Computed values

Compound, Space group, Case, Method, Theoretical E_gap [eV]
SrCu2Si2, I4/mmm, at 16 GPa, r2SCAN, 0.00
Pb2NbTaO6, "P4/mmm, #123", at 8 GPa, rVV10, 0.00
Ba2TcO4, "I4/mmm, #139", -, r2SCAN, 0.00
Ru2Pt, "P-3m1, #164", at 20 GPa, r2SCAN, 0.00
Ni8As2P, "C2/m, #12", +1.6% biaxial strain in the (001) plane, HISS, 0.00
C8H7Cl4N2O2, "P2_1/m, #11", at 1.5 GPa, r²SCAN+D3(BJ), 0.00
ZrNbSe4, "P2/m, #10", +1.5% uniaxial strain along [001], r²SCAN+rVV10, 0.00
weberite-type Gd3NbO7, "C222_1, #20", at 5 GPa, HSE06, 4.13